| Compound | Space group | Case | Theory | Remark | Computed electronic band gap [eV] | observed |
|---|---|---|---|---|---|---|
| orthorhombic ordered W0.4Mo0.6 | Fmmm | - | DFT-PBEsol | doubtful: it relaxed to a cell whose proportions differ from the given one's by over 8% | 0.0 | - |
| tetragonal LiIn3Sb2Te2 | P-4m2 | - | r²SCAN0 | - | 1.8 | - |
| monoclinic ordered Cd0.25Zn0.75Se0.5Te0.5 | Cm | biaxially strained by +2.4% in the (001) plane | DFT-PBEsol | - | 0.5 | - |
| orthorhombic gallium monochloride | Cmcm | - | B1WC | - | 1.1 | - |
| rhombohedral Al5As2Bi3 | R3m | lattice parameters set to Al5As2Sb3 values | evGW@r²SCAN | - | 0.9 | - |
| SnO2 | Pbca | +0.5% biaxial strain in the (001) plane | DFT-HSE06 | - | 2.5 | SnO2 (P42/mnm): band gap = 3.7 eV (n-type) |
| W2V2CN3 | Pm | - | DFT (LDA) | - | 0.0 | - |
| orthorhombic VRh | Cmcm | - | DFT-PBEsol | - | 0.0 | - |
| trigonal NiCu2 | P-3m1 | - | HSEsol | - | 0.0 | - |
| tetragonal CaAuCuSi2 | I-4m2 | lattice parameters set to CaNiCuSi2 values | SCAN | - | 0.0 | - |
| Au2InAlSe4 | I-4 | - | DFT-HSE06 | - | 0.5 | - |
| orthorhombic AgLaY | Cmcm | - | HSE03+SOC | - | 0.0 | - |
| tetragonal LaAg2 | I4/mmm | - | LDA (VWN) | - | 0.0 | - |
| rhombohedral RbBa2O6At | R-3 | - | DFT (LDA) | - | 1.4 | - |
| rhombohedral NaIrSe2 | R3m | lattice parameters set to NaIrS2 values | DFT-r2SCAN | - | 1.0 | - |
| Cd4S2SeTe | R3m | -0.75% uniaxial strain along [1-100] | r²SCAN0+SOC | - | 1.3 | - |